At the PBEsol+SOC level, PrInSe<sub>2</sub> (Amm2) shows a density of states within about 0.2 eV of the Fermi energy of 1.977 states/eV per atom, a maximum spin magnetic moment on a single atom of 1.968 μB and a largest absolute orbital contribution to an atom's magnetic moment of 1.685 μB.